LDA run on Ge1 Sb2 Te4, indium at the germanium position in a sheet, substituted fraction x = 1/4 finished: E_vac − E_F = 4.7 eV
optB88-vdW run on C1 N1 Nb1 Ta1 in No. 160, (11-20) surface, thickness t = 9.4 Å finished: E_vac − E_F = 4.2 eV
PBE run on Ni1 Pd1 Si2 in No. 11, (001) surface, thickness t = 11.7 Å finished: E_vac − E_F = 4.6 eV
r2SCAN run on Ga3 Os1 in No. 136, (001) surface, thickness t = 13.5 Å finished: E_vac − E_F = 4.7 eV
PBE run on Mo1 N1 in No. 194, (10-10) surface, thickness t = 4.9 Å finished: E_vac − E_F = 4.2 eV; vs measured: Mo1 N1 (phase not stated): work function 5.33 eV (capacitor top electrode material)
revPBE run on ordered Hf0.5Ti0.5Si, slab cut parallel to the (100) plane, ~7 Å thick, indexed on the ordered crystal's axes, outermost Ti replaced by Nb finished: E_vac − E_F = 3.6 eV
PBEsol run on Al2 Cd1 in No. 139, (100) surface, thickness t = 7.6 Å finished: E_vac − E_F = 4.1 eV
optB88-vdW run on Hf1 Si1 Ta1 in No. 62, (010) surface, thickness t = 7.2 Å finished: E_vac − E_F = 4.1 eV
PBEsol run on In3 Ni2 in No. 164, (0001) surface, thickness t = 5.4 Å finished: E_vac − E_F = 4.3 eV
PBE run on ZrTaN2 in P-6m2, (11-20) surface, 6.1 Å film finished: E_vac − E_F = 3.8 eV
HSE06 run on Al4 N5 Y1 in No. 12, (100) surface, thickness t = 4.3 Å finished: E_vac − E_F = 5.1 eV
PBE run on TiVMnCo in P4mm, (110) surface, 8.3 Å film finished: E_vac − E_F = 4.5 eV
LDA run on GeSb2SeTe3, neutral Te vacancy (next to 3 Ge) in a sheet, 28-atom cell (remark: doubtful) finished: E_vac − E_F = 4.2 eV
PBE run on Al3 Cu2 Ni1, slab cut parallel to the (10-10) plane, slab thickness ca. 7 Å, Miller indices {211} referred to the underlying cubic lattice finished: E_vac − E_F = 4.3 eV
PBE run on Nb1 Si4 W1 in No. 12, (100) surface, thickness t = 12.1 Å finished: E_vac − E_F = 4.3 eV
HSE06+D3(BJ) run on Ge1 N2 Zn1 in No. 166, (10-10) surface, thickness t = 4.3 Å (remark: doubtful) finished: E_vac − E_F = 5.1 eV
PBE run on Cu1 O2 Sn1, gallium at the tin position in a sheet, 25% Ga doping (remark: doubtful) finished: E_vac − E_F = 4.4 eV
r2SCAN run on Al4 Os1 Ru1 in No. 12, (110) surface, thickness t = 11.8 Å finished: E_vac − E_F = 4.4 eV
HSEsol run on trigonal Te, (0001) surface, thickness t = 9.9 Å finished: E_vac − E_F = 4.7 eV; vs measured: Te (P3121): work function 4.65 eV (photoelectric)
LDA run on TiAl2 in Cmmm, (010) surface, 18.1 Å film finished: E_vac − E_F = 4.2 eV
LDA run on Si1 Ti1, slab cut parallel to the (100) plane, thickness ~7 Å, Zr replacing the outermost Ti atoms finished: E_vac − E_F = 3.8 eV
PBEsol run on WC-type NbN, (11-20) surface, thickness t = 7.3 Å finished: E_vac − E_F = 4.1 eV; vs measured: NbN (phase not stated): work function 3.92 eV
PBE run on Zr, slab cut parallel to the (0001) plane, thickness ~13 Å, Nb replacing the outermost Zr atoms finished: E_vac − E_F = 4.4 eV
PBEsol run on Sb, slab cut parallel to the (0001) plane, thickness ~15 Å, Ge replacing the outermost Sb atoms finished: E_vac − E_F = 4.7 eV